## Ta2AsPO10 in P-4m2
DFT (r2SCAN) results
remark: doubtful: the cell and its end members may not have kept one structure
mixing energy relative to TaPO5 and TaAsO5 in the P4/nmm structure: 13.20 meV per atom